Simulation summary

r²SCAN+rVV10 predicts that the band of the C-C stretch of CH3 bonded to C (the lower in wavenumber of 2 such; one mode per cell) at the reacting site after the step O-H* + Ru(EtCp)(dmpd) → O-Ru(dmpd)* + EtCpH (dmpd = 2,4-dimethylpentadienyl) on (101)-oriented alpha-cristobalite SiO2 with 4.9 Q3 Si-OH surface sites per nm² (supercell cross-section 1.6 nm²) (remark: the product may have lower forms) has a mean bond length ⟨r⟩ of the stretching bonds of 1.503 Å, an axial component of the bond's Cartesian interatomic force constant of 19.8 eV/Å² and a participation of the named motion in the band of 50 %.